Computed values

AMSET without the carriers' screening of phonons (r2SCAN's bands fitted to HSE06's, with spin-orbit coupling) predicts that Te₂Se₃Br (P1̄, #2) has a fraction of hole scattering due to polar phonons in the pure crystal at 600 K of 91 %, an AMSET peak σS² along the most favorable axis divided by σS² along the least favorable axis at equal p-type doping and 600 K of 26.5, a p-type PF_max (AMSET, best axis, 600 K) of 8.9 μW/(cm K²), an AMSET electrical conductivity at 600 K for a hole concentration of 10¹⁹ cm⁻³ of 6 S/cm and a hole mobility at p = 10¹⁹ cm⁻³ and 600 K (AMSET) of 4 cm²/(V s).

DFT (r2SCAN) gives CaRhP (P2₁3, #198) a shear modulus μ of 21 GPa and a Young modulus of 60 GPa.

DFT (r2SCAN) predicts that Sc₇C₅ (C2/m, #12) has an enthalpy of formation of -0.55 eV atom⁻¹.

DFT (r2SCAN) gives the (111) Heusler Co₂NbAl surface a surface formation energy of 2.99 J/m2.